Computed values

| compound | case | theory | result |
|---|---|---|---|
| gaseous B(CO) | name: carbonylboron | ωB97M-V//ωB97X-D3(BJ) | B 2s weight in the excess-electron MO of the relaxed anion 53 %; B 2p weight in the excess-electron MO of the relaxed anion 38 %; fraction of the relaxed anion's excess-electron orbital outside the occupied free-atom shells 7 %; r.m.s. radius of the attached electron's orbital in the geometry-optimised anion 1.4 Å |
| gaseous B(OMe)2 | name: dimethoxoboron | ωB97M-V//ωB97X-D3(BJ) | B 2s weight in the excess-electron MO of the relaxed anion 38 %; B 2p weight in the excess-electron MO of the relaxed anion 31 %; O 2p weight in the excess-electron MO of the relaxed anion 10 %; fraction of the relaxed anion's excess-electron orbital outside the occupied free-atom shells 14 %; r.m.s. radius of the attached electron's orbital in the geometry-optimised anion 1.8 Å |